scheelite-type KRuO4 was studied in r2SCAN+rVV10, where its ρ_calc equals 3.49 g/cm³, its energy above the lowest-energy combination of other phases equals -9 meV/atom and its E_coh per atom equals 4.41 eV per atom. In experiments on it, the density is 3.32 g/cm³.

RaVN2F4 [#119] was studied in r2SCAN+U, where its ρ_calc equals 5.00 g/cm³ and its energy above the lowest-energy combination of other phases equals 111 meV/atom.

Pb2OIF [#67] was studied in r²SCAN, where its ρ_calc equals 7.95 g/cm³, its energy above the lowest-energy combination of other phases equals -41 meV/atom and its E_coh per atom equals 3.70 eV per atom.

CsCrBr3 [#15] was studied in r2SCAN+U, where its ρ_calc equals 4.24 g/cm³ and its energy above the lowest-energy combination of other phases equals -31 meV/atom.